Within DFT (r2SCAN), Y5PdTe4 (No. 166) is found to have a volume of 29 Å³ per atom.